An O atom (bonded to 1 Ga and 2 Zn; to 1 Ga and 3 Zn without the defect; 3.26 Å from the defect) at interstitial H (charge -1; as H on metal; nearest metals Zn at 1.7 Å, Zn at 1.7 Å, Ga at 2.9 Å, Zn at 3.1 Å and Ga at 3.4 Å) in amorphous InGaZnO_x (In/Ga/Zn molar ratio 1/3/6) was studied in DFT-r2SCAN (remark: such values missed their lab check; a learned potential made the glass; usually not the lowest form at this charge), where its ¹⁷O QCC (C_Q) equals 4.79 MHz and its quadrupolar asymmetry parameter η_Q equals 0.72.
Within LAK on r2SCAN geometries, an O atom (bonded to 2 In, 1 Ga and 1 Zn; 3.27 Å from the defect) at an O vacancy (charge 0; the missing O was bonded to 2 In and 1 Ga; nearest metals In at 1.5 Å, Ga at 1.7 Å, Zn at 2.5 Å, In at 2.7 Å and Ga at 3.0 Å) in a-InGaZnO4 at a low density of 4.75 g/cm³ (remark: such values missed their lab check; a learned potential made the glass; includes a lasting rearrangement of the glass) is found to have a ¹⁷O QCC (C_Q) of 3.97 MHz.
An O atom (bonded to 3 Ga; 2.87 Å from the defect) (the lower in coupling of 2 such) at an O vacancy holding one H (charge +1; as H on metal; the missing O was bonded to 3 Ga and 1 Zn; nearest metals Ga at 1.7 Å, Ga at 2.1 Å, Ga at 2.3 Å, Zn at 2.8 Å and Ga at 3.5 Å) in a-Ga-Zn-O (cation ratio Ga:Zn = 5:1) was studied in LAK on r2SCAN geometries (remark: such values missed their lab check; a learned potential made the glass), where its ¹⁷O QCC (C_Q) equals 5.22 MHz.
An O atom (bonded to 3 In and 1 Zn; 2.78 Å from the defect) at an O vacancy with one H 3.5 Å away (charge -1; as H on metal; the missing O was bonded to 1 Ga and 3 Zn; the metals nearest to the vacant site are Zn at 1.5 Å, Ga at 1.7 Å, Zn at 2.0 Å, In at 3.3 Å and Ga at 3.5 Å) in amorphous InGaZnO_x (In/Ga/Zn molar ratio 3/2/1) was studied in LAK on r2SCAN geometries (remark: such values missed their lab check; a learned potential made the glass; metals trap two of the electrons, and in HSE06 such forms are almost never as stable as charge +1; the sign means little, as η is near 1), where its ¹⁷O QCC (C_Q) equals 1.63 MHz.
Within LAK on r2SCAN geometries, an O atom (neighbours Zn at 1.86 Å (which has 3 O), Zn at 1.97 Å (4 O), Zn at 2.05 Å (3 O), Zn at 2.07 Å (4 O); 2.51 Å from the defect) at an O vacancy holding two H (charge 0; as two H on metals; the missing O was bonded to 2 In and 2 Zn; nearest metals In at 2.2 Å, In at 2.2 Å, Zn at 2.4 Å, Zn at 3.1 Å and Zn at 3.1 Å) in amorphous In-Ga-Zn oxide (In:Ga:Zn = 2:1:3) (remark: such values missed their lab check; a learned potential made the glass) is found to have a ¹⁷O QCC (C_Q) of -1.22 MHz and a quadrupolar asymmetry parameter η_Q of 0.74.
Within LAK on r2SCAN geometries, an O atom (bonded to 2 In and 1 Ga; 2.49 Å from the defect) at an O vacancy with one H 3.0 Å away (charge +1; as H on metal; the missing O was bonded to 2 In and 2 Ga; the metals nearest to the vacant site are In at 2.2 Å, Ga at 2.4 Å, Ga at 2.4 Å, In at 2.8 Å and Ga at 3.4 Å) in a-In-Ga-O (cation ratio In:Ga = 1:1) (remark: such values missed their lab check; a learned potential made the glass) is found to have a ¹⁷O QCC (C_Q) of 4.96 MHz.
An O atom (bonded to 1 In, 1 Ga and 1 Zn; 3.26 Å from the defect) at an O vacancy holding one H (charge -1; as H on metal; the missing O was bonded to 1 In, 2 Ga and 1 Zn; nearest metals Zn at 2.1 Å, In at 2.2 Å, Ga at 2.2 Å, Ga at 2.8 Å and Zn at 3.1 Å) in amorphous In-Ga-Zn oxide (In:Ga:Zn = 1:4:1) was studied in LAK on r2SCAN geometries (remark: such values missed their lab check; a learned potential made the glass; it may ionize in a larger cell; metals trap two of the electrons, and in HSE06 such forms are almost never as stable as charge +1), where its ¹⁷O QCC (C_Q) equals 4.04 MHz.
An O atom (bonded to 2 In and 2 Zn at 1.97 to 2.35 Å) in a-In-Zn-O (cation ratio In:Zn = 2:1) (non-defective cell, melt-quench realization 5) was studied in r2SCAN with semicore states (remark: such values missed their lab check; a learned potential made the glass), where its ¹⁷O QCC (C_Q) equals 4.25 MHz.
An O atom (bonded to 2 In and 2 Zn at 1.94 to 2.35 Å) in amorphous InGaZnO_x (In/Ga/Zn molar ratio 2/3/1) (non-defective cell, melt-quench realization 4) was studied in r2SCAN with semicore states (remark: such values missed their lab check; a learned potential made the glass), where its ¹⁷O QCC (C_Q) equals -3.15 MHz.
Within LAK on r2SCAN geometries, an O atom (bonded to 1 In and 2 Ga at 1.86 to 2.26 Å) in a-In-Ga-O (cation ratio In:Ga = 1:2) (non-defective cell, melt-quench realization 3) (remark: such values missed their lab check; a learned potential made the glass) is found to have a ¹⁷O QCC (C_Q) of 5.10 MHz.
An O atom (bonded to 3 Ga; 3.72 Å from the defect) at an O vacancy (charge +2; the missing O was bonded to 2 Ga and 1 Zn; nearest metals Ga at 2.3 Å, Zn at 2.3 Å, Ga at 2.4 Å, Ga at 3.1 Å and Ga at 3.4 Å) in a-Ga-Zn-O (cation ratio Ga:Zn = 2:1) was studied in LAK on r2SCAN geometries (remark: such values missed their lab check; a learned potential made the glass), where its ¹⁷O QCC (C_Q) equals 5.49 MHz.
An O atom (bonded to 3 In and 1 Ga at 1.85 to 2.38 Å) in a-In-Ga-O (cation ratio In:Ga = 2:1) (non-defective cell, melt-quench realization 7) was studied in LAK on r2SCAN geometries (remark: such values missed their lab check; a learned potential made the glass), where its ¹⁷O QCC (C_Q) equals 3.04 MHz.
Within HSE06 on r2SCAN geometries, an O atom (bonded to 2 In and 2 Zn; 3.59 Å from the defect) at interstitial H (charge -1; as a hydroxyl; nearest metals Zn at 2.5 Å, Zn at 2.5 Å, Zn at 2.6 Å, Zn at 2.7 Å and In at 2.9 Å) in a-In-Zn-O (cation ratio In:Zn = 1:5) (remark: such values missed their lab check; a learned potential made the glass; it may ionize in a larger cell; metals trap two of the electrons, and in HSE06 such forms are almost never as stable as charge +1; includes a lasting rearrangement of the glass) is found to have a ¹⁷O QCC (C_Q) of 2.90 MHz.
An O atom (bonded to 3 Ga; 2.72 Å from the defect) at an O vacancy (charge 0; the missing O was bonded to 3 Ga; nearest metals Ga at 1.4 Å, Ga at 1.8 Å, Ga at 2.2 Å, Ga at 2.8 Å and Ga at 3.0 Å) in Ga2O3 in the amorphous state was studied in LAK on r2SCAN geometries (remark: such values missed their lab check; a learned potential made the glass), where its ¹⁷O QCC (C_Q) equals 4.70 MHz.
An O atom (bonded to 4 Zn; 2.88 Å from the defect) at an O vacancy holding one H (charge +1; as H on metal; the missing O was bonded to 2 Ga and 2 Zn; nearest metals Ga at 1.8 Å, Ga at 1.9 Å, Zn at 2.5 Å, Zn at 2.7 Å and Zn at 3.3 Å) in amorphous In-Ga-Zn oxide (In:Ga:Zn = 1:1:4) was studied in LAK on r2SCAN geometries (remark: such values missed their lab check; a learned potential made the glass; includes a lasting rearrangement of the glass; the sign means little, as η is near 1), where its ¹⁷O QCC (C_Q) equals -1.99 MHz.
An O atom (bonded to 4 In; 2.66 Å from the defect) at an O vacancy holding one H (charge +1; as H on metal; the missing O was bonded to 3 In; nearest metals In at 2.1 Å, In at 2.2 Å, In at 2.3 Å, In at 3.1 Å and In at 3.2 Å) in In2O3 in the amorphous state was studied in DFT-r2SCAN (remark: such values missed their lab check; a learned potential made the glass), where its ¹⁷O QCC (C_Q) equals 1.87 MHz and its quadrupolar asymmetry parameter η_Q equals 0.74.
Within LAK on r2SCAN geometries, an O atom (bonded to 1 In and 2 Ga; 3.31 Å from the defect) at an O vacancy with two H 3.9 and 4.1 Å away (charge 0; as two H on metals; the missing O was bonded to 3 Ga; the metals nearest to the vacant site are Ga at 2.1 Å, Ga at 2.1 Å, Ga at 2.8 Å, Ga at 2.9 Å and Ga at 2.9 Å) in a-In-Ga-O (cation ratio In:Ga = 1:5) (remark: such values missed their lab check; a learned potential made the glass; includes a lasting rearrangement of the glass) is found to have a ¹⁷O QCC (C_Q) of 4.77 MHz.
Within HSE06 on r2SCAN geometries, an O atom (bonded to 1 Ga and 2 Zn; 3.37 Å from the defect) at an O vacancy holding two H (charge +2; as one H on metal and a hydroxyl; the missing O was bonded to 2 Ga and 1 Zn; nearest metals Ga at 1.7 Å, Zn at 2.0 Å, Ga at 2.9 Å, Zn at 3.0 Å and Ga at 3.3 Å) in a-Ga-Zn-O (cation ratio Ga:Zn = 1:5) (remark: such values missed their lab check; a learned potential made the glass) is found to have a ¹⁷O QCC (C_Q) of -4.82 MHz.
An O atom (bonded to 4 In; 3.44 Å from the defect) at interstitial H (charge -1; as a hydroxyl; nearest metals Zn at 2.5 Å, In at 2.6 Å, In at 2.9 Å, In at 2.9 Å and In at 3.0 Å) in a-In-Zn-O (cation ratio In:Zn = 5:1) was studied in LAK on r2SCAN geometries (remark: such values missed their lab check; a learned potential made the glass; it may ionize in a larger cell; metals trap two of the electrons, and in HSE06 such forms are almost never as stable as charge +1), where its ¹⁷O QCC (C_Q) equals -2.64 MHz.
An O atom (bonded to 3 In and 1 Ga; to 3 In without the defect; 3.43 Å from the defect) at interstitial H (charge -1; as a hydroxyl; nearest metals Zn at 2.4 Å, Zn at 2.7 Å, In at 2.7 Å, In at 2.9 Å and In at 2.9 Å) in amorphous InGaZnO_x (In/Ga/Zn molar ratio 3/1/1) was studied in LAK on r2SCAN geometries (remark: such values missed their lab check; a learned potential made the glass; metals trap two of the electrons, and in HSE06 such forms are almost never as stable as charge +1; includes a lasting rearrangement of the glass), where its ¹⁷O QCC (C_Q) equals 2.62 MHz.
Within LAK on r2SCAN geometries, an O atom (bonded to 1 In and 2 Zn; 3.03 Å from the defect) at interstitial H (charge +1; as a hydroxyl; nearest metals Zn at 2.3 Å, Zn at 2.3 Å, Zn at 2.6 Å, Zn at 2.9 Å and In at 3.0 Å) in a-In-Zn-O (cation ratio In:Zn = 1:1) (remark: such values missed their lab check; a learned potential made the glass) is found to have a ¹⁷O QCC (C_Q) of 3.16 MHz.
An O atom (bonded to 1 Ga and 2 Zn at 1.80 to 1.95 Å) in a-Ga-Zn-O (cation ratio Ga:Zn = 1:2) (non-defective cell, melt-quench realization 4) was studied in r2SCAN with semicore states (remark: such values missed their lab check; a learned potential made the glass), where its ¹⁷O QCC (C_Q) equals 4.93 MHz.
An O atom (bonded to 1 In and 3 Zn; 3.72 Å from the defect) at interstitial H (charge +1; as a hydroxyl; nearest metals Zn at 2.4 Å, Zn at 2.4 Å, In at 2.6 Å, Ga at 2.7 Å and In at 2.9 Å) in amorphous InGaZnO_x (In/Ga/Zn molar ratio 5/1/6) was studied in DFT-r2SCAN (remark: such values missed their lab check; a learned potential made the glass), where its ¹⁷O QCC (C_Q) equals 1.36 MHz and its quadrupolar asymmetry parameter η_Q equals 0.72.
Within DFT-r2SCAN, an O atom (bonded to 2 In and 2 Zn; 2.99 Å from the defect) at an O vacancy with one H 3.0 Å away (charge -1; as H on metal; the missing O was bonded to 1 Ga and 2 Zn; the metals nearest to the vacant site are Ga at 1.6 Å, Zn at 1.7 Å, Zn at 2.0 Å, Zn at 3.0 Å and Zn at 3.2 Å) in amorphous InGaZnO_x (In/Ga/Zn molar ratio 5/1/3) (remark: such values missed their lab check; a learned potential made the glass; it may ionize in a larger cell; metals trap two of the electrons, and in HSE06 such forms are almost never as stable as charge +1) is found to have a ¹⁷O QCC (C_Q) of 1.53 MHz and a quadrupolar asymmetry parameter η_Q of 0.74.